Formula	Space group	Case	Functional	Remark	Result
RuAl	Pm-3m	free-standing 0.43 nm thick (111) film, 5 atomic layers, both faces Al-terminated, 300 K, current along [1-21]	r2SCAN	not checked against measurements; magnetic here, unlike the bulk, perhaps spuriously; functionals differ widely on its moments	ballistic conductance per width (Fermi level shifted by -0.2 eV) 4.64 G₀/nm; ballistic conductance per width (Fermi level shifted by -0.1 eV) 4.62 G₀/nm; ballistic conductance per width (Fermi level shifted by +0.1 eV) 4.78 G₀/nm; ballistic conductance per width (Fermi level shifted by +0.2 eV) 4.35 G₀/nm
Ru	P6_3/mmc	freestanding 1.71 nm thick membrane with (0001) surface orientation, made, 8 ML, T = 300 K, I ∥ [1-100]	RPBE on rescaled r2SCAN geometries	not checked against measurements	ballistic conductance per width 32.8 G₀/nm; ballistic conductance per cross-sectional area 1.47 ×10¹⁵ S/m²; ratio to the bulk's ballistic conductance per area 1.07; ratio to the bulk's conductivity (at the same constant relaxation time) 0.893
NiAl	Pm-3m	freestanding 1.29 nm thick membrane with (100) surface orientation, made, 9 atomic layers, Al-terminated on both sides, ordered Cl adlayer of 6.1 atoms/nm² on the top surface, T = 300 K, transport along [011]	r2SCAN	not checked against measurements	ballistic conductance per width 14.9 G₀/nm; ballistic conductance per cross-sectional area 0.899 ×10¹⁵ S/m²; ratio to the bulk's ballistic conductance per area 0.874; ratio to the bulk's conductivity (at the same constant relaxation time) 0.758; ratio to the clean film's ballistic conductance (along the same crystal direction) 0.950
CoSi2	Fm-3m	free-standing 1.23 nm thick (111) film, 12 atomic layers, both faces Si-terminated and cut 0.77 Å above the next Co layer, with 8.2 F atoms/nm² adsorbed in an ordered layer on the top face, 300 K, current along [10-1]	RPBE on rescaled r2SCAN geometries	not checked against measurements	ballistic conductance per width (Fermi level shifted by -0.2 eV) 12.0 G₀/nm; ballistic conductance per width (Fermi level shifted by -0.1 eV) 12.0 G₀/nm; ballistic conductance per width (Fermi level shifted by +0.1 eV) 9.86 G₀/nm; ballistic conductance per width (Fermi level shifted by +0.2 eV) 8.45 G₀/nm
Ni2Si	Pnma	freestanding 0.49 nm thick membrane with (100) surface orientation, made, 12 atomic planes thick, nickel outermost on each side, initially 0.63 Å from the nickel plane beneath, conduction along [001] at 300 K	RPBE on rescaled r2SCAN geometries	not checked against measurements	ballistic conductance per width (Fermi level shifted by -0.2 eV) 5.19 G₀/nm; ballistic conductance per width (Fermi level shifted by -0.1 eV) 4.30 G₀/nm; ballistic conductance per width (Fermi level shifted by +0.1 eV) 4.16 G₀/nm; ballistic conductance per width (Fermi level shifted by +0.2 eV) 4.16 G₀/nm
Os	P6_3/mmc	freestanding 1.51 nm thick membrane with (0001) surface orientation, made, 7 ML, T = 300 K, I ∥ [11-20]	PBEsol on rescaled r2SCAN geometries	not checked against measurements	ballistic conductance per width (Fermi level shifted by -0.2 eV) 25.4 G₀/nm; ballistic conductance per width (Fermi level shifted by -0.1 eV) 25.6 G₀/nm; ballistic conductance per width (Fermi level shifted by +0.1 eV) 27.7 G₀/nm; ballistic conductance per width (Fermi level shifted by +0.2 eV) 27.6 G₀/nm
Al3Sc	Pm-3m	freestanding 0.61 nm thick membrane with (100) surface orientation, made, 3 atomic layers, Al-terminated on both sides, ordered F adlayer of 6 atoms/nm² on the top surface, T = 300 K, transport along [010]	r2SCAN	not checked against measurements	ballistic conductance per width 5.25 G₀/nm; ballistic conductance per cross-sectional area 0.664 ×10¹⁵ S/m²; ratio to the bulk's ballistic conductance per area 1.14; ratio to the bulk's conductivity (at the same constant relaxation time) 0.838; ratio to the clean film's ballistic conductance (along the same crystal direction) 0.974
Rh	Fm-3m	free-standing 1.1 nm thick (111) film, 5 atomic layers, with 8 Cl atoms/nm² adsorbed in an ordered layer on the top face, 300 K, current along [10-1]	RPBE on rescaled r2SCAN geometries	not checked against measurements; the adsorbed atoms are so close that they probably repel and overlap	ballistic conductance per width (Fermi level shifted by -0.2 eV) 22.9 G₀/nm; ballistic conductance per width (Fermi level shifted by -0.1 eV) 22.0 G₀/nm; ballistic conductance per width (Fermi level shifted by +0.1 eV) 20.7 G₀/nm; ballistic conductance per width (Fermi level shifted by +0.2 eV) 20.5 G₀/nm
RuSi	Pm-3m	freestanding 1.24 nm thick membrane with (110) surface orientation, made, 6 ML, T = 300 K, I ∥ [001]	RPBE on rescaled r2SCAN geometries	not checked against measurements	ballistic conductance per width 11.7 G₀/nm; ballistic conductance per cross-sectional area 0.725 ×10¹⁵ S/m²; ratio to the bulk's ballistic conductance per area 1.63; ratio to the bulk's conductivity (at the same constant relaxation time) 1.17
TiSi2	Fddd	freestanding 1.07 nm thick membrane with (001) surface orientation, made, short axis a, long axis c, 5 layers of atoms, ordered N adsorption on the top surface only, areal density 5.1 at./nm², temperature 300 K, transport direction [100]	r2SCAN	not checked against measurements	ballistic conductance per width 5.71 G₀/nm; ballistic conductance per cross-sectional area 0.415 ×10¹⁵ S/m²; ratio to the bulk's ballistic conductance per area 0.620; ratio to the bulk's conductivity (at the same constant relaxation time) 0.352
CoSi	P2_13	freestanding 0.66 nm thick membrane with (100) surface orientation, made, 12 atomic planes, top and bottom Co/Si-terminated and truncated 0.87 Å above the next Co/Si plane, ordered N adatoms on the top face at a coverage of 5.2 nm⁻², 300 K, in-plane transport along the less conducting <100> axis	RPBE on rescaled r2SCAN geometries	not checked against measurements; functionals differ widely on its moments; very sensitive to the Fermi level	ballistic conductance per width 1.79 G₀/nm; ballistic conductance per cross-sectional area 0.208 ×10¹⁵ S/m²; ratio to the bulk's ballistic conductance per area 2.76; ratio to the bulk's conductivity (at the same constant relaxation time) 1.86; share of the ballistic conductance in the majority spin channel 43 %; ratio to the clean film's ballistic conductance (along the same crystal direction) 0.809
RhAl	Pm-3m	freestanding 1.47 nm thick membrane with (110) surface orientation, made, 7 ML, T = 300 K, I ∥ [001]	RPBE on rescaled r2SCAN geometries	not checked against measurements	ballistic conductance per width (Fermi level shifted by -0.2 eV) 10.1 G₀/nm; ballistic conductance per width (Fermi level shifted by -0.1 eV) 10.9 G₀/nm; ballistic conductance per width (Fermi level shifted by +0.1 eV) 11.0 G₀/nm; ballistic conductance per width (Fermi level shifted by +0.2 eV) 10.9 G₀/nm